[HSE06 on r²SCAN+rVV10 geometries] a free-standing (001) film of 2 cation layers cut from polar orthorhombic (Pca21) HfO2, polar axis c, with 1 × (F⁻ added on the positive face and O replaced by F on the negative face) per 26 Å² cell, faces named by its polarization as cut (remark: not checked against measurements; the film left that phase as it relaxed, and what it became depends on the search; rough, as the bare film leaves this phase): reaction energy per pair of surface charges added to the bare film, consuming HF and releasing H2O (negative = favorable) = -1.412 eV
[r²SCAN+rVV10] a free-standing (111) film of 5 cation layers cut from polar orthorhombic (Pca21) ZrO2, polar axis c, at -3% biaxial strain, with 1 × (OH⁻ added on the positive face and H⁺ added on the negative face) per 43 Å² cell (remark: not checked against measurements; rough, as the bare film leaves this phase): total-energy change per pair of compensating surface charges, relative to the bare film, with H2O consumed (negative if favored) = -1.225 eV
[PBEsol on r²SCAN+rVV10 geometries] freestanding Hf0.5Zr0.5O2 membrane with (011) faces and 8 cation layers, derived from the polar oIII polymorph (Pca2_1), [001] polar axis, alternating Hf/Zr cation planes, OH⁻ adsorption on the positive face and H⁺ adsorption on the negative face, 1 of each per 75 Å² (1×2) cell (remark: not checked against measurements; includes the effect of the field from its faces' net charge; rough, as the bare film leaves this phase): total-energy change per pair of compensating surface charges, relative to the bare film, with H2O consumed (negative if favored) = 0.671 eV